Computed values

When Sr2SnS3F2 (Pnma) is calculated with DFT (r2SCAN) (remark: without LO-TO splitting), the highest zone-center phonon frequency is 426 cm⁻¹.